First-principles data

Q: What does DD-PBE0 on HSE06 geometries give for Pd on Hf's site in monoclinic HfO2 (P21/c) (charge +2, spin 1, about C1 symmetry, nucleus: Pd with 6 O at 1.94 to 2.10 Å, part of the defect, 2.0 Å from the atom with the most spin) (remark: transition-metal guests' couplings missed their lab check; the orbital term is left out, and may be large)?
A: The ¹⁰⁵Pd axial hyperfine constant b (with A∥ = a + 2b) is 2.17 MHz.